[HSE06 on r2SCAN geometries] InGaZnO4 in a low-density amorphous state at 5.53 g/cm³, In atom (bonded to 5 O; 3.99 Å from the defect) at an O vacancy (charge 0; the missing O was bonded to 1 In, 1 Ga and 2 Zn; nearest metals In at 1.9 Å, Zn at 2.0 Å, Zn at 2.2 Å, Ga at 2.3 Å and Zn at 3.6 Å) (remark: such values missed their lab check, which had only other elements; a learned potential made the glass): ¹¹⁵In nuclear quadrupole coupling constant (C_Q) = 94 MHz